Simulation summary

alpha-gallium mononitride, Pd atom occupying a Ga lattice site, charge 0, spin 3/2, about C3v symmetry, nucleus: Ga with 4 N at 1.93 to 1.95 Å, 3.2 Å from the atom with the most spin, mean of 3 alike
functional: PBEsol on HSE06 geometries
remark: the isotropic part lacks core polarization
A_iso(⁶⁹Ga): -3.58 MHz
anisotropic part (A∥ − a_iso)/2 of the ⁶⁹Ga hyperfine interaction: 1.06 MHz